Compound; Symmetry; System; Functional; Remark; Result; observed
RhIrSb; Pnma; (101) surface; DFT-r2SCAN; -; workfunction 4.68 eV; -
CaPbS2; P4/mmm; neutral S vacancy, S-rich; r2SCAN+rVV10; -; ΔE_f 3.18 eV; -
BiBO3; R-3; (10-10) slab; DFT-r2SCAN; -; valence band maximum below the vacuum level 5.58 eV; -
CsTi16Sb18; Pmm2; (010) surface; r2SCAN+rVV10; -; surface energy σ 0.26 J m⁻²; -
indium sulfide (InS); C2/c; spin polarisation off; r2SCAN+rVV10; -; "density 4.62 g cm⁻³; E_coh per atom 3.41 eV/atom"; InS (Pnnm): density 5.18 g/cm³
Zr2NS; P63/mmc; (0001) slab; PET-MAD, on structures that it relaxed and DFT didn't; on (0001); energy barrier for dissociating gaseous H2 on the surface from a machine learning force field (MLFF), with structures optimised by the same model 0.00 eV; -
lead zinc tin oxide (PbZn15Sn16O48); R3; -; r2SCANh; -; enthalpy of formation -1.72 eV/atom; -
LiNiCuZnSb2; R3m; -; r2SCAN+rVV10; -; "density 7.02 g cm⁻³; ΔE vs. competing phases 35 meV/atom; E_coh per atom 3.27 eV/atom; DOS at E_F 0.37 per eV per atom"; -
Ga5O6N; P63mc; -; DFT-HSE06; -; calculated lowest direct bandgap 3.85 eV; -
Bi2MnS4; C2/m; -; r2SCAN+rVV10; -; bulk modulus B 42 GPa; -
CsNb2Ge2As2; I4/mmm; -; r2SCAN+rVV10; -; "surface energy weighted by Wulff facet area fractions 0.65 J m⁻²; relative area of the most exposed facet family in the Wulff construction 50 %; equilibrium morphology flatness 2.28; elongation of the Wulff shape 1; Wadell sphericity of the Wulff polyhedron 0.81; formation energy of a 5 nm nanoparticle -0.374 eV/atom"; -
calcium gallium aluminum oxide (Ca2GaAlO5); Ima2; ion: Cu, by: interstitial, directions: 1; r2SCAN (on a learned potential's structures, which DFT didn't relax again where its forces were small, with any size correction from that potential's own relaxations); -; lowest energy barrier for long-range migration of interstitial Cu 0.37 eV; -